| compound | symmetry | theory | heat of formation [eV per atom] |
|---|---|---|---|
| Ag2Ge13O24 | P21/c | r2SCAN | -1.64 |
| cubic ordered Ta0.25Nb0.75FeRuAl | P-43m, cubic | r2SCAN | -0.47 |
| orthorhombic Hf2 N9 Ta4 W2 | Amm2, orthorhombic | r2SCAN | -1.20 |
| Hf2TiAlB4 | P63/mmc | r2SCAN | -0.89 |